- CoNiGeSi (Pmm2): DFT (LDA) average electron speed at the Fermi level 3.243 10⁵ m/s
- HfRuN2 (P-6m2): rVV10 (remark: doubtful) average electron speed at the Fermi level 2.679 10⁵ m/s
- TiWN2 (P-6m2), +1% biaxial strain in the (0001) plane: DFT-PBEsol average electron speed at the Fermi level 2.638 10⁵ m/s, strain-induced change in total energy 4.162 meV/atom, average in-plane stress (tensile positive) 7.034 GPa
- CsCl-type rhodium aluminide: DFT-PBEsol (remark: doubtful) average electron speed at the Fermi level 5.246 10⁵ m/s
- CsCl-type TiFe, at 2 GPa: PW91 average electron speed at the Fermi level 4.148 10⁵ m/s, intraband plasma frequency ωp (isotropic average) 3.759 eV, directionally averaged resistivity–mean free path product 19.33 10⁻¹⁶ Ω m²
- Co2OS (P-6m2): BLYP average electron speed at the Fermi level 1.780 10⁵ m/s
- Ta2CuAl (Pmmm): revPBE (remark: doubtful) average electron speed at the Fermi level 3.742 10⁵ m/s
- TaNbP2 (Pmm2), +0.8% uniaxial strain along [010]: DFT-PBE (remark: doubtful) average electron speed at the Fermi level 3.315 10⁵ m/s
- gold (Im-3m): PBE+D3(BJ) average electron speed at the Fermi level 14.18 10⁵ m/s, c11 153.8 GPa, c12 164.0 GPa, c44 71.77 GPa
- MnFe3 (P-6m2): DFT (LDA) (remark: doubtful) average electron speed at the Fermi level 3.324 10⁵ m/s
- PbSiGe2 (P3m1), -0.75% biaxial strain in the (0001) plane: DFT-PBE (remark: doubtful) average electron speed at the Fermi level 4.704 10⁵ m/s
- LaBi3 (Pm-3m): DFT (r2SCAN) (remark: doubtful) average electron speed at the Fermi level 8.480 10⁵ m/s